Within HSE06@PBE, a sheet of Mo2S3Se is found to have a calculated energy band gap of 2.3 eV.